DFT results

We ran HSE06 on NbCrB8 (C2/m) and found that its bulk elastic modulus is 271 GPa.
We ran SOGGA on the Mg_Cu defect in tetragonal CuGaHg2Te4 (I-4, #82) (1 of 5 replaced) and found that its calculated HOMO-LUMO gap is 0.000 eV.
When the Pb_Si defect (site 1 of 3) in tetragonal Ni3PtSi4Y2 (P-4m2, #115) (1 of 16 replaced) is calculated with r²SCAN, the unit cell dimension a is 4.003 Å, the unit-cell parameter c is 9.692 Å, the mean dopant–neighbour distance over the 4 closest atoms is 2.485 Å and the ΔV/V (per-atom volumes) is 2.357 %.
When a sheet of TaSnSe4 (C2/m) (3 layers) is calculated with rVV10 (remark: doubtful), the work function is 5.52 eV.